First-principles data

Q: What does r2SCAN give for a neutral silicon monovacancy in ordered Si₀.₅Ge₀.₅ (C2/c) (germanium-rich, 32 atoms/cell)?
A: The formation enthalpy is 2.04 eV.

Q: What does PBE+D3(BJ) give for a neutral sulfur monovacancy (site 3 of 5) in W₃MoS₅Se₃ (Cm) (supercell size: 24 atoms, reference: pure elements)?
A: The formation enthalpy is 3.48 eV.

Task: estimate the PBEsol result for a neutral aluminum-on-selenium antisite in TlAlSSe (R3m) (supercell size: 28 atoms, reference: pure elements).
Answer: formation enthalpy 3.05 eV

Q: What does rev-vdW-DF2 give for a neutral selenium-on-tungsten antisite in WMoSe₂Te₂ (P3m1) (supercell size: 24 atoms, reference: pure elements)?
A: The formation enthalpy is 2.91 eV.

Task: estimate the PBEsol result for the neutral silver self-interstitial in hcp silver (P6₃/mmc) (supercell size: 36 atoms, reference: pure elements).
Answer: formation enthalpy 3.75 eV

Q: What does r2SCAN give for a neutral oxygen monovacancy (site 1 of 4) in ordered Hf₀.₅Ti₀.₅O₂ (P2₁) (supercell size: 24 atoms, reference: pure elements) (remark: doubtful: it includes the strain energy of another functional's geometry)?
A: The formation enthalpy is 6.03 eV.

Q: What does rev-vdW-DF2 give for a neutral nitrogen monovacancy (site 1 of 2) in Hf₄CN₃ (Cmmm) (supercell size: 32 atoms, reference: pure elements) (remark: doubtful: it includes the strain energy of another functional's geometry)?
A: The formation enthalpy is 3.65 eV.

Task: estimate the PBE result for a neutral magnesium monovacancy (site 3 of 3) in ordered MgS₀.₈Te₀.₂ (R3̄m) (supercell size: 30 atoms, reference: pure elements) (remark: doubtful: it includes the strain energy of another functional's geometry).
Answer: formation enthalpy 3.04 eV

Q: What does PBEsol give for neutral carbon at an interstitial site in NaCl-type protactinium nitride (protactinium-rich, 32 atoms/cell)?
A: The formation enthalpy is 3.01 eV.

Task: estimate the PET-OMat-S (machine-learned potential) result for a neutral antimony monovacancy (next to 1 Al and 3 Ga) in InGa₃Al₂Sb₆ (P3m1) (supercell size: 36 atoms, reference: pure elements).
Answer: formation enthalpy 2.73 eV

Task: estimate the PBEsol result for a neutral oxygen monovacancy (next to 2 Ge and 1 Si) in ordered Ge₀.₅Si₀.₅O₂ (P4̄2₁m) (supercell size: 24 atoms, reference: pure elements).
Answer: formation enthalpy 4.82 eV

Task: estimate the PBE+D3(BJ) result for a neutral tungsten monovacancy (site 1 of 4) in WSTe (P3m1) (supercell size: 36 atoms, reference: pure elements).
Answer: formation enthalpy 2.29 eV

Q: What does PET-OMAD-S (machine-learned potential) give for a neutral C vacancy (site 4 of 5) in Sn2Si4C5Ge (Cm) (36-atom cell, from the pure elements)?
A: The formation enthalpy is 1.92 eV.

Task: estimate the PBE result for a neutral oxygen monovacancy (site 3 of 3) in Fe₄O₃F₅ (Amm2) (supercell size: 24 atoms, reference: pure elements) (remark: doubtful).
Answer: formation enthalpy 2.88 eV

Task: estimate the PBEsol result for the neutral platinum self-interstitial in SnPtTe₄ (P2/m) (supercell size: 24 atoms, reference: pure elements).
Answer: formation enthalpy 0.43 eV

Q: What does PET-MAD-S 1.6 (machine-learned potential) give for a neutral selenium monovacancy (site 4 of 4) in WSeTe (P3m1) (supercell size: 36 atoms, reference: pure elements) (remark: doubtful: it includes the strain energy of another functional's geometry)?
A: The formation enthalpy is 3.54 eV.